{"formula": "BaIrZn2Ge", "sg": "P4/mmm, No. 123", "xc": "DFT (r2SCAN)", "electrons per atom (filled shells, Ge 4s)": 1.6, "band centre from the Fermi level (filled shells, Ge 4s) [eV]": -9.23, "electrons per atom (filled shells, Ge 4p)": 3.4, "band centre from the Fermi level (filled shells, Ge 4p) [eV]": -3.34}
{"formula": "BaAg2GeTe3S", "sg": "P1, No. 1", "xc": "r2SCAN+rVV10", "electron mass (at 24° from [111]) [m_e]": 0.34, "electron mass (at 20° from [101]) [m_e]": 0.49, "electron mass (along [1−1−1]) [m_e]": 0.65}
{"formula": "Sr2TeO5", "sg": "Cmcm, No. 63", "xc": "r2SCAN with spin–orbit coupling", "valence spin splitting [meV]": 0.00, "valence spin splitting coefficient α [eV Å]": 0.00, "conduction spin splitting [meV]": 0.00, "conduction spin splitting coefficient α [eV Å]": 0.00}
{"formula": "YBi2O4At", "sg": "P4/mmm, No. 123", "xc": "DFT (r2SCAN)", "nearest neighbours (Bi–O) [Å]": 2.24, "nearest neighbours (Y–O) [Å]": 2.39, "nearest neighbours (Bi–At) [Å]": 3.71}